Simulation summary

formula & case & functional & remark & result \\
\hline
amorphous InGaZnO4 (cooled at 270 K/ps) & Zn atom (bonded to 5 O; 3.26 Å from the defect) at interstitial H (charge -1; as H on metal; nearest metals Zn at 1.7 Å, In at 1.8 Å, Ga at 2.5 Å, Zn at 3.3 Å and Zn at 3.3 Å) & DFT (r2SCAN) & such values missed their lab check; a learned potential made the glass; usually not the lowest form at this charge & quadrupole coupling C_Q of ⁶⁷Zn 10.4 MHz; field-gradient asymmetry η 0.38 \\
(101) surface of α-cristobalite SiO$_{2}$ with a single-silanol density of 4.9 nm⁻² & C atom (in C4H10Ga; bonded to 2 H, C and Ga; one of 2 alike) of the adsorbed product of the step O-H* + GaEt3 → O-GaEt2* + C2H6, θ = 0.61 nm⁻² & r²SCAN ΔSCF on r²SCAN+rVV10 geometries & not checked against measurements; the product may have lower forms & core-level C 1s binding-energy shift (relative to C bonded to 2 H, C and Ga in gaseous GaEt3) -0.36 eV; initial-state part of the C 1s shift (relative to C bonded to 2 H, C and Ga in gaseous GaEt3) 0.25 eV; final-state (screening) part of the C 1s shift (relative to C bonded to 2 H, C and Ga in gaseous GaEt3) -0.61 eV \\